Calculated properties

With r2SCAN+rVV10//rev-vdW-DF2, we obtain for the reaction Ta((CH3)3CN)(N(CH3)2)2(NH)* + H* → Ta((CH3)3CN)(N(CH3)2)(NH)* + HN(CH3)2* on N-terminated ε-TaN(10-11) (remark: the same calculation in rev-vdW-DF2 missed its lab check) an activation barrier from the separately adsorbed reactants of 2.14 eV. With HSE06, we obtain for the O interstitial at SiO2/polar Al0.25Ga0.75N interfaces (5.1 Å into the Al0.25Ga0.75N from interface 2, the N face, (000-1), of Al0.25Ga0.75N against SiO2, bonded to 2 Al + 2 Ga at charge +2, bonded to 3 Al at charge -2) (remark: one site in one model; includes a wider rearrangement of the stack; the defect moves or rebonds away from this site; this method missed its lab check) a transition level above valence band of amorphous SiO2 (+1/0) of 2.55 eV and a transition level below conduction band of amorphous SiO2 (+1/0) of 4.92 eV. Calculations on a Ti_Ga center in ZB gallium monoarsenide (charge -1, spin 1, about Td symmetry, nucleus: Ga with 4 As at 2.42 to 2.47 Å, 4.03 Å from the atom with the most spin, mean of 12 alike) with PBEsol on HSE06 geometries yield a net spin on the atom (in its Voronoi cell) of 0.014 electrons. With HSE06-D3(BJ)//r2SCAN+rVV10, we obtain for the reaction H2 → H* + H* (dissociative adsorption) on bare wurtzite ZnO(10-10) (cell area 1.34 nm²) (remark: r2SCAN+rVV10 missed its lab check on barriers; a product with both H on O may be much lower) a reverse barrier of 0.42 eV. With PBEsol, we obtain for diffusion of the Si vacancy along the coincidence interface of tetragonal MoSi2(110) with Ti(0001) (matched at 4:9 surface cells, rotated by 0.1°, Ti strained by 2.8% and 2.5%) (remark: the same calculation in r2SCAN missed its lab check; an idealized interface) a migration barrier in the easiest direction minus the bulk's, plus the segregation energy of 0.16 eV. With rev-vdW-DF2, we obtain for CH3CH(CH2)CH3 ligand loss, Al(CH3CH(CH2)CH3)2(C5H5)(ads) → Al(CH3CH(CH2)CH3)(C5H5)(ads) + CH3CH(CH2)CH3(ads), on the Al-terminated NiAl(100) surface (remark: this method missed its lab check) an energy of the transition state relative to the gas-phase reactant of -2.21 eV. With r²SCAN, we obtain for Cu-site Ta at the symmetric tilt grain boundary with (112) boundary plane and [1-10] tilt axis in θ-CuAl2 (1 solute atom per 0.83 nm²) (remark: not checked against measurements; may depend strongly on the coverage; the fracture surfaces are metastable) a Rice-Wang change in the work of separation per solute atom (negative if embrittling) (solute at its most stable site on either fracture surface) of 0.14 eV, a change in the work of separation per area (solute at its most stable site on either fracture surface) of 0.03 J/m² and a free-surface segregation energy from a substitutional site in bulk CuAl2 (negative if bound) (solute at its most stable site on either fracture surface) of -1.44 eV. With r²SCAN, we obtain for an In atom (neighbours O at 2.07, 2.08, 2.12, 2.17 and 2.21 Å; nearest metal In at 3.12 Å; 2.23 Å from the defect) at an O vacancy (charge +2; the missing O was bonded to 3 In; nearest metals In at 2.0 Å, In at 2.1 Å, In at 2.2 Å, In at 3.4 Å and In at 3.6 Å) in In2O3 in the amorphous state (remark: not checked against measurements; a learned potential made the glass; without the cell's charged background, about 0.2 eV higher per unit of positive charge; with the core hole its sign may differ) an initial-state In 1s binding-energy shift (relative to its element's mean in the defect-free film) of 0.03 eV and an initial-state In 1s binding-energy shift (relative to the same atom without the defect) of 0.39 eV. Calculations on the reaction Cl* + SiH3* → SiH3Cl (ligand's removal by a reducing agent's fragment; following SiH3Cl → SiH3* + Cl*; the grafted Si is bonded to one Al of the surface) on bare Al(111) (1.10 nm² cell) with r2SCAN+rVV10 yield a zero-point correction to the activation barrier of -0.01 eV and a zero-point correction to the reaction energy (to the separated products) of 0.04 eV. Calculations on the reaction Si-O + CH3OH → Si-OCH3 + H-O of one molecule with one Si-O bond in OSG (SiCOH) with one methyl group per Si atom (modeled as Si22C22O33H66) (site selected for a low-lying product state, Si–O distance 1.63 Å, first shell of 4 O for the attacked Si and 2 Si for the leaving O, Si–O–Si = 128°) with rev-vdW-DF2 on r2SCAN+rVV10 geometries (remark: barely checked against measurements; the glass is a bond-switching model; probably about 0.2 eV too low, to judge by coupled cluster on molecules) yield a transition-state energy (relative to the free gas and the empty glass) of 1.73 eV and an activation barrier (from the molecule's lowest state beside the bond) of 1.67 eV. Calculations on rutile TiO2 with 1 Gd for Ti and 1 interstitial H in 16 formula units (lowest arrangement found, stress-free, space group P1, the ideal rutile cell's axes a ≤ b) with PBEsol on r2SCAN+rVV10 geometries (remark: not checked against measurements; the rutile cell can't hold a distortion that may lower it) yield a mean Born effective charge of Ti along a of 5.95 e, a mean Born effective charge of Ti along b of 5.98 e, a mean Born effective charge of Ti along c of 7.23 e, a mean Born effective charge of Gd along a of 4.44 e, a mean Born effective charge of Gd along b of 4.44 e and a mean Born effective charge of Gd along c of 4.89 e. With DD-PBE0 on HSE06 geometries, we obtain for Y on Hf's site next to interstitial Cu in monoclinic HfO2 (P21/c) (charge -1, spin 1/2, about C1 symmetry, nucleus: Hf with 7 O at 2.08 to 2.27 Å and 1 Cu at 2.70 Å, 2.7 Å from the atom with the most spin) (remark: this charge is never the stable one) a net spin on the atom (in its Voronoi cell) of 0.115 electrons. Calculations on an In atom (bonded to 5 O and 1 H; to 6 O without the defect; 2.13 Å from the defect) at an O vacancy holding one H (charge -1; as H on metal; the missing O was bonded to 2 In, 1 Ga and 1 Zn; nearest metals In at 2.1 Å, Zn at 2.1 Å, Ga at 2.3 Å, In at 2.9 Å and Ga at 3.4 Å) in amorphous indium gallium zinc oxide with an atomic ratio of In:Ga:Zn = 2:3:1 with HSE06 on r2SCAN geometries (remark: such values missed their lab check, which had only other elements; a learned potential made the glass; it may ionize in a larger cell; metals trap two of the electrons, and in HSE06 such forms are almost never as stable as charge +1) yield a quadrupole coupling C_Q of ¹¹⁵In of 350 MHz. With PBEsol on rescaled r2SCAN geometries, we obtain for an extra Ar atom in amorphous Ta2N (in one cell, at the highest saddle of the easiest endless path, with nearby atoms Ta 2.38, Ta 2.41, Ta 2.42, N 2.52, Ta 2.56, N 2.58, N 2.73 Å away, without zero-point energy) (remark: not checked against measurements; the glass itself settled at a site, which makes this unsure; the chain of hops may not join up in DFT; for H in metallic glasses such barriers are mostly above the measured ones; a learned potential made the glass) an activation energy of diffusion of 5.30 eV. Calculations on a Zn atom (neighbours O at 1.91, 1.99 and 2.07 Å; H at 1.62 Å; nearest metal Zn at 2.74 Å; 1.62 Å from the defect) at interstitial H (charge -1; as H on metal; nearest metals Zn at 1.6 Å, Zn at 1.7 Å, Zn at 2.0 Å, Zn at 2.6 Å and Zn at 3.4 Å) in amorphous In-Zn-O with In:Zn = 1:3 with HSE06 ΔSCF on r2SCAN geometries (remark: not checked against measurements; a learned potential made the glass; usually not the lowest form at this charge; without the cell's charged background, about 0.2 eV higher per unit of positive charge) yield a core-level Zn 2p binding-energy shift (relative to its element's mean in the defect-free film) of -0.09 eV. With HSE06, we obtain for a nearest-neighbor Y_Ge–P_Ge pair in hexagonal germanium(IV) oxide (charge +1, spin 1/2, about C1 symmetry, nucleus: Ge with 4 O at 1.74 Å, 4.42 Å from the atom with the most spin) (remark: a lower, rearranged state exists; the isotropic part lacks core polarization) a principal ⁷³Ge hyperfine value (smallest in size) of 0.75 MHz, a principal ⁷³Ge hyperfine value (middle in size) of 0.79 MHz and a principal ⁷³Ge hyperfine value (largest in size) of 0.81 MHz.